Simulation summary

Q: What does LAK on r2SCAN geometries give for an In atom (neighbours O at 2.03, 2.09, 2.09 and 2.24 Å; nearest metal In at 3.15 Å; 2.23 Å from the defect) at an O vacancy (charge +1; the missing O was bonded to 3 In and 1 Zn; nearest metals In at 2.2 Å, In at 2.2 Å, Zn at 2.7 Å, In at 2.8 Å and Zn at 3.7 Å) in amorphous phase of In-Ga-Zn-O with 10:1:1 cation stoichiometry (remark: a learned potential made the glass; this form is never the stable one in HSE06)?
A: The local s spin magnetization inside the PAW sphere is 0.007 electrons, the spin-up minus spin-down p occupancy of the atom's PAW sphere is 0.010 electrons and the d-orbital spin population in the atom's PAW sphere is 0.007 electrons.

Task: estimate the r2SCAN result for a Ga atom (neighbours O at 1.83, 1.84, 1.87 and 1.90 Å; H at 1.92 Å; nearest metal Ga at 3.06 Å; 1.92 Å from the defect) at interstitial H (charge 0; as H on metal; nearest metals Ga at 1.9 Å, Ga at 2.5 Å, In at 2.7 Å, Ga at 2.7 Å and In at 2.7 Å) in amorphous InGaO_x (In/Ga = 1/1) (remark: a learned potential made the glass; this form is never the stable one in HSE06).
Answer: local s spin magnetization inside the PAW sphere -0.010 electrons, spin-up minus spin-down p occupancy of the atom's PAW sphere -0.005 electrons and d-orbital spin population in the atom's PAW sphere 0.018 electrons

Task: estimate the LAK on r2SCAN geometries result for a Zn atom (neighbours O at 1.94, 1.95, 1.98 and 2.01 Å; nearest metal Ga at 3.15 Å; 2.33 Å from the defect) at interstitial H (charge 0; as H on metal; nearest metals Zn at 1.8 Å, Zn at 2.3 Å, Ga at 2.5 Å, Ga at 2.9 Å and Ga at 3.1 Å) in amorphous Ga-Zn oxide (Ga:Zn = 5:1) (remark: a learned potential made the glass; this form is never the stable one in HSE06).
Answer: local s spin magnetization inside the PAW sphere -0.002 electrons, spin-up minus spin-down p occupancy of the atom's PAW sphere -0.002 electrons and d-orbital spin population in the atom's PAW sphere 0.008 electrons

Q: What does LAK on r2SCAN geometries give for a Ga atom (neighbours O at 1.87, 1.88 and 1.90 Å; nearest metal Ga at 2.99 Å; 1.87 Å from the defect) with the most spin in its sphere at an O vacancy (charge +1; the missing O was bonded to 3 Ga; nearest metals Ga at 1.9 Å, Ga at 2.2 Å, Ga at 2.3 Å, Ga at 3.3 Å and Ga at 3.4 Å) in Ga2O3 in the amorphous phase (remark: a learned potential made the glass; this form is never the stable one in HSE06)?
A: The local s spin magnetization inside the PAW sphere is 0.161 electrons, the spin-up minus spin-down p occupancy of the atom's PAW sphere is 0.121 electrons and the d-orbital spin population in the atom's PAW sphere is 0.004 electrons.

Task: estimate the HSE06 on r2SCAN geometries result for a Zn atom (neighbours O at 1.97, 1.98, 2.01 and 2.01 Å; nearest metal Zn at 2.87 Å; 5.08 Å from the defect) at an O vacancy (charge +1; the missing O was bonded to 2 Ga and 1 Zn; nearest metals Ga at 1.9 Å, Zn at 2.6 Å, Ga at 2.9 Å, Zn at 3.1 Å and Zn at 3.2 Å) in amorphous phase of In-Ga-Zn-O with 1:1:2 cation stoichiometry (remark: a learned potential made the glass; this form is never the stable one in HSE06).
Answer: local s spin magnetization inside the PAW sphere 0.004 electrons, spin-up minus spin-down p occupancy of the atom's PAW sphere 0.003 electrons and d-orbital spin population in the atom's PAW sphere 0.001 electrons

Q: What does LAK on r2SCAN geometries give for an In atom (neighbours O at 2.04, 2.15, 2.17, 2.21 and 2.26 Å; nearest metal In at 3.07 Å; 4.82 Å from the defect) at an O vacancy (charge +1; the missing O was bonded to 1 In and 2 Ga; nearest metals Ga at 1.7 Å, In at 1.8 Å, Ga at 2.5 Å, Zn at 3.4 Å and In at 3.4 Å) in underdense amorphous InGaZnO4 of density 5.53 g/cm³ (remark: a learned potential made the glass; this form is never the stable one in HSE06)?
A: The local s spin magnetization inside the PAW sphere is 0.004 electrons, the spin-up minus spin-down p occupancy of the atom's PAW sphere is 0.004 electrons and the d-orbital spin population in the atom's PAW sphere is 0.001 electrons.

Task: estimate the LAK on r2SCAN geometries result for an H atom (neighbours Zn at 1.70 Å (which has 4 O), In at 1.96 Å (4 O); nearest O at 2.17 and 2.39 Å) at interstitial H (charge 0; as H on metal; nearest metals Zn at 1.7 Å, In at 2.0 Å, Zn at 2.3 Å, In at 2.8 Å and In at 2.9 Å) in amorphous In-Zn oxide (In:Zn = 1:2) (remark: a learned potential made the glass; the structure isn't a minimum in HSE06; this form is never the stable one in HSE06).
Answer: local s spin magnetization inside the PAW sphere 0.144 electrons

Task: estimate the r2SCAN result for a Ga atom (neighbours O at 1.81, 1.82 and 1.84 Å; nearest metal In at 3.20 Å; 1.93 Å from the defect) with the most spin in its sphere at an O vacancy (charge +1; the missing O was bonded to 2 In and 1 Ga; nearest metals Ga at 1.9 Å, In at 2.0 Å, In at 2.7 Å, In at 3.3 Å and In at 3.5 Å) in amorphous InGaO_x (In/Ga = 2/1) (remark: a learned potential made the glass; it may ionize in a larger cell; this form is never the stable one in HSE06).
Answer: local s spin magnetization inside the PAW sphere 0.061 electrons, spin-up minus spin-down p occupancy of the atom's PAW sphere 0.081 electrons and d-orbital spin population in the atom's PAW sphere 0.009 electrons

Task: estimate the HSE06 on r2SCAN geometries result for an H atom (neighbours Ga at 1.63 Å (which has 4 O), Ga at 2.00 Å (5 O); nearest O at 2.41 and 2.53 Å) at an O vacancy holding one H (charge 0; as H on metal; the missing O was bonded to 2 In and 2 Ga; nearest metals In at 1.7 Å, Zn at 1.8 Å, Ga at 2.2 Å, Ga at 3.2 Å and Ga at 3.6 Å) in amorphous phase of In-Ga-Zn-O with 2:3:1 cation stoichiometry (remark: a learned potential made the glass; it may ionize in a larger cell; this form is never the stable one in HSE06).
Answer: local s spin magnetization inside the PAW sphere 0.007 electrons

Q: What does LAK on r2SCAN geometries give for an In atom (neighbours O at 2.14, 2.24, 2.25, 2.28, 2.28 and 2.30 Å; nearest metal In at 3.33 Å; 5.19 Å from the defect) at an O vacancy holding one H (charge 0; as H on metal; the missing O was bonded to 2 Ga and 1 Zn; nearest metals Ga at 1.8 Å, Ga at 1.9 Å, Zn at 2.6 Å, Ga at 3.5 Å and Zn at 3.6 Å) in amorphous phase of In-Ga-Zn-O with 1:3:2 cation stoichiometry (remark: a learned potential made the glass; this form is never the stable one in HSE06)?
A: The local s spin magnetization inside the PAW sphere is 0.002 electrons, the spin-up minus spin-down p occupancy of the atom's PAW sphere is 0.000 electrons and the d-orbital spin population in the atom's PAW sphere is 0.000 electrons.

Q: What does LAK on r2SCAN geometries give for an In atom (neighbours O at 2.14, 2.19, 2.19, 2.19, 2.21 and 2.22 Å; nearest metal Zn at 3.28 Å; 3.43 Å from the defect) at interstitial H (charge 0; as H on metal; nearest metals Zn at 1.8 Å, In at 2.0 Å, Zn at 3.1 Å, In at 3.1 Å and Zn at 3.1 Å) in amorphous phase of In-Ga-Zn-O with 4:2:3 cation stoichiometry (remark: a learned potential made the glass; the structure isn't a minimum in HSE06; this form is never the stable one in HSE06)?
A: The local s spin magnetization inside the PAW sphere is -0.002 electrons, the spin-up minus spin-down p occupancy of the atom's PAW sphere is -0.002 electrons and the d-orbital spin population in the atom's PAW sphere is 0.000 electrons.

Q: What does r2SCAN give for a Ga atom (neighbours O at 1.82, 1.82 and 1.86 Å; nearest metal Ga at 2.63 Å; 2.13 Å from the defect) at an O vacancy (charge +1; the missing O was bonded to 2 Ga and 1 Zn; nearest metals Ga at 1.1 Å, Ga at 2.1 Å, Zn at 2.4 Å, Zn at 3.1 Å and Zn at 3.6 Å) in amorphous phase of In-Ga-Zn-O with 1:3:6 cation stoichiometry (remark: a learned potential made the glass; this form is never the stable one in HSE06)?
A: The local s spin magnetization inside the PAW sphere is 0.038 electrons, the spin-up minus spin-down p occupancy of the atom's PAW sphere is 0.085 electrons and the d-orbital spin population in the atom's PAW sphere is 0.019 electrons.

Q: What does r2SCAN give for an H atom (neighbours Zn at 1.73 Å (which has 4 O); nearest O at 2.24 and 2.44 Å) with the most spin in its sphere at interstitial H (charge 0; as H on metal; nearest metals Zn at 1.7 Å, In at 2.6 Å, In at 2.7 Å, Zn at 3.0 Å and Ga at 3.0 Å) in amorphous phase of In-Ga-Zn-O with 3:1:2 cation stoichiometry (remark: a learned potential made the glass; the structure isn't a minimum in HSE06; this form is never the stable one in HSE06)?
A: The local s spin magnetization inside the PAW sphere is 0.260 electrons.

Task: estimate the LAK on r2SCAN geometries result for a Ga atom (neighbours O at 1.81, 1.83 and 1.87 Å; nearest metal Ga at 3.12 Å; 1.88 Å from the defect) with the most spin in its sphere at an O vacancy (charge +1; the missing O was bonded to 2 Ga and 1 Zn; nearest metals Ga at 1.9 Å, Zn at 1.9 Å, Ga at 1.9 Å, Ga at 3.1 Å and Ga at 3.3 Å) in amorphous In-Ga-Zn oxide (In:Ga:Zn = 1:2:1) (remark: a learned potential made the glass; the structure isn't a minimum in HSE06; this form is never the stable one in HSE06).
Answer: local s spin magnetization inside the PAW sphere 0.045 electrons, spin-up minus spin-down p occupancy of the atom's PAW sphere 0.066 electrons and d-orbital spin population in the atom's PAW sphere 0.006 electrons

Task: estimate the r2SCAN result for an In atom (neighbours O at 2.02, 2.12, 2.14 and 2.39 Å; nearest metal Zn at 2.93 Å; 1.66 Å from the defect) with the most spin in its sphere at an O vacancy (charge +1; the missing O was bonded to 2 In and 2 Zn; nearest metals In at 1.7 Å, In at 2.1 Å, Zn at 2.4 Å, Zn at 2.7 Å and Zn at 2.9 Å) in amorphous phase of In-Ga-Zn-O with 5:1:6 cation stoichiometry (remark: a learned potential made the glass; it may ionize in a larger cell; this form is never the stable one in HSE06).
Answer: local s spin magnetization inside the PAW sphere 0.101 electrons, spin-up minus spin-down p occupancy of the atom's PAW sphere 0.072 electrons and d-orbital spin population in the atom's PAW sphere 0.005 electrons

Task: estimate the HSE06 on r2SCAN geometries result for an In atom (neighbours O at 2.08, 2.08, 2.09, 2.17 and 2.19 Å; nearest metal Ga at 3.23 Å; 5.86 Å from the defect) at an O vacancy holding one H (charge 0; as H on metal; the missing O was bonded to 1 In and 2 Ga; nearest metals Ga at 1.8 Å, In at 2.1 Å, Ga at 2.7 Å, Ga at 3.5 Å and Ga at 3.6 Å) in amorphous InGaO_x (In/Ga = 1/5) (remark: a learned potential made the glass; it may ionize in a larger cell; this form is never the stable one in HSE06).
Answer: local s spin magnetization inside the PAW sphere 0.006 electrons, spin-up minus spin-down p occupancy of the atom's PAW sphere 0.001 electrons and d-orbital spin population in the atom's PAW sphere 0.000 electrons

Q: What does LAK on r2SCAN geometries give for an In atom (neighbours O at 2.02, 2.03, 2.14 and 2.22 Å; nearest metal Zn at 2.97 Å; 2.06 Å from the defect) at an O vacancy (charge +1; the missing O was bonded to 1 In, 1 Ga and 1 Zn; nearest metals Ga at 1.7 Å, Zn at 1.9 Å, In at 2.1 Å, Zn at 3.3 Å and In at 3.4 Å) in amorphous phase of In-Ga-Zn-O with 2:1:2 cation stoichiometry (remark: a learned potential made the glass; this form is never the stable one in HSE06)?
A: The local s spin magnetization inside the PAW sphere is 0.016 electrons, the spin-up minus spin-down p occupancy of the atom's PAW sphere is 0.024 electrons and the d-orbital spin population in the atom's PAW sphere is 0.010 electrons.

Q: What does LAK on r2SCAN geometries give for an O atom (neighbours Ga at 1.87 Å (which has 5 O), Ga at 1.93 Å (4 O), In at 2.15 Å (6 O); 2.85 Å from the defect) at an O vacancy (charge +1; the missing O was bonded to 1 In, 2 Ga and 1 Zn; nearest metals Ga at 1.8 Å, In at 2.3 Å, Zn at 2.7 Å, Ga at 2.8 Å and Zn at 3.2 Å) in amorphous phase of In-Ga-Zn-O with 1:4:1 cation stoichiometry (remark: a learned potential made the glass; this form is never the stable one in HSE06)?
A: The local s spin magnetization inside the PAW sphere is 0.008 electrons and the spin-up minus spin-down p occupancy of the atom's PAW sphere is 0.045 electrons.

Task: estimate the r2SCAN result for a Ga atom (neighbours O at 1.84, 1.90 and 1.91 Å; nearest metal Zn at 2.74 Å; 1.82 Å from the defect) with the most spin in its sphere at an O vacancy (charge +1; the missing O was bonded to 2 Ga and 1 Zn; nearest metals Zn at 1.5 Å, Ga at 1.8 Å, Ga at 3.0 Å, Ga at 3.1 Å and Ga at 3.3 Å) in amorphous GaZnO_x (Ga/Zn = 1/1) (remark: a learned potential made the glass; this form is never the stable one in HSE06).
Answer: local s spin magnetization inside the PAW sphere 0.113 electrons, spin-up minus spin-down p occupancy of the atom's PAW sphere 0.099 electrons and d-orbital spin population in the atom's PAW sphere 0.004 electrons

Task: estimate the r2SCAN result for an O atom (neighbours Ga at 1.86 Å (which has 3 O), Ga at 1.87 Å (4 O), Ga at 2.06 Å (5 O); 2.69 Å from the defect) at an O vacancy holding one H (charge 0; as H on metal; the missing O was bonded to 2 Ga and 1 Zn; nearest metals Ga at 1.6 Å, Ga at 1.8 Å, Zn at 2.1 Å, Ga at 3.2 Å and Ga at 3.3 Å) in amorphous GaZnO_x (Ga/Zn = 2/1) (remark: a learned potential made the glass; this form is never the stable one in HSE06).
Answer: local s spin magnetization inside the PAW sphere 0.006 electrons and spin-up minus spin-down p occupancy of the atom's PAW sphere 0.068 electrons

Q: What does r2SCAN give for a Ga atom (neighbours O at 1.80, 1.81 and 1.90 Å; nearest metal Ga at 3.03 Å; 1.95 Å from the defect) with the most spin in its sphere at an O vacancy (charge +1; the missing O was bonded to 2 In and 1 Ga; nearest metals Ga at 2.0 Å, In at 2.3 Å, In at 2.4 Å, Ga at 2.9 Å and In at 3.5 Å) in amorphous In-Ga oxide (In:Ga = 3:1) (remark: a learned potential made the glass; it may ionize in a larger cell; this form is never the stable one in HSE06)?
A: The local s spin magnetization inside the PAW sphere is 0.058 electrons, the spin-up minus spin-down p occupancy of the atom's PAW sphere is 0.058 electrons and the d-orbital spin population in the atom's PAW sphere is 0.005 electrons.

Q: What does r2SCAN give for a Zn atom (neighbours O at 1.94, 1.96 and 1.99 Å; H at 1.75 Å; nearest metal Zn at 2.77 Å; 1.75 Å from the defect) at interstitial H (charge 0; as H on metal; nearest metals Zn at 1.7 Å, Zn at 1.7 Å, Zn at 2.4 Å, Ga at 3.0 Å and Ga at 3.3 Å) in amorphous GaZnO_x (Ga/Zn = 1/5) (remark: a learned potential made the glass; this form is never the stable one in HSE06)?
A: The local s spin magnetization inside the PAW sphere is -0.002 electrons, the spin-up minus spin-down p occupancy of the atom's PAW sphere is 0.017 electrons and the d-orbital spin population in the atom's PAW sphere is 0.041 electrons.

Q: What does HSE06 on r2SCAN geometries give for an O atom (neighbours In at 2.03 Å (which has 4 O), In at 2.15 Å (5 O), In at 2.26 Å (6 O); 2.08 Å from the defect) at an O vacancy holding one H (charge 0; as H on metal; the missing O was bonded to 3 In and 1 Zn; nearest metals Zn at 2.1 Å, In at 2.1 Å, In at 2.2 Å, In at 2.4 Å and In at 3.4 Å) in amorphous In-Zn oxide (In:Zn = 5:1) (remark: a learned potential made the glass; it may ionize in a larger cell; this form is never the stable one in HSE06)?
A: The local s spin magnetization inside the PAW sphere is 0.005 electrons and the spin-up minus spin-down p occupancy of the atom's PAW sphere is 0.067 electrons.

Q: What does HSE06 on r2SCAN geometries give for an In atom (neighbours O at 2.06, 2.09, 2.15, 2.22 and 2.57 Å; nearest metal Ga at 3.23 Å; 4.42 Å from the defect) at an O vacancy (charge +1; the missing O was bonded to 3 In and 1 Zn; nearest metals In at 2.0 Å, Zn at 2.1 Å, In at 2.3 Å, In at 2.3 Å and In at 3.7 Å) in amorphous phase of In-Ga-Zn-O with 2:1:1 cation stoichiometry (remark: a learned potential made the glass; it may ionize in a larger cell; this form is never the stable one in HSE06)?
A: The local s spin magnetization inside the PAW sphere is 0.013 electrons, the spin-up minus spin-down p occupancy of the atom's PAW sphere is 0.006 electrons and the d-orbital spin population in the atom's PAW sphere is 0.000 electrons.